Simulation summary

We ran HSE on Cs18Ti4O17 (space group P-1) and found that its calculated band gap is 1.88 eV.

When Mg31PoTe24S8 (space group Cm) is calculated with HSEsol, the calculated band gap is 1.67 eV.

When ZnGeO3 (space group P4/mbm) is calculated with HSE, the calculated band gap is 3.20 eV.

We ran r²SCAN on LiMn3Sb2 (space group P4/nmm) and found that its calculated band gap is 0.00 eV.

When Ac3IrC4 (space group C2/m) is calculated with r2SCAN+rVV10, the calculated band gap is 0.00 eV.

When Ba2TiO4 (space group P21/c) is calculated with HSE, the calculated band gap is 5.74 eV.

When Cd3I5 (space group C2/m) is calculated with DD-RSH-CAM with spin-orbit coupling, the calculated band gap is 3.36 eV.

When rock-salt LaAs (space group Fm-3m) is calculated with r2SCAN+rVV10, the calculated band gap is 0.00 eV.